Calculated properties

Crystal  Space group  System  Functional  Remark  Result
4H-SnS₂  -  -0.8% biaxial strain in the (0001) plane  PBE+D3  -  strain-induced change in total energy 1.350 meV atom⁻¹; avg. in-plane stress (+ = tension) -1.175 GPa
CdPbS₂  P3m1  -  LDA  -  volume per atom 28.2 A^3/atom
FeMnB₈  P2/m  -3% uniaxial strain along [001], other dimensions held  PBE  doubtful  strain-induced change in total energy 18.52 meV atom⁻¹
GaPtOsMn  R3m  +4.5% uniaxial strain along [0001]  PET-OMat-S (machine-learned potential)  -  strain-induced change in total energy 21.03 meV atom⁻¹; uniaxial normal stress (compression negative) 9.764 GPa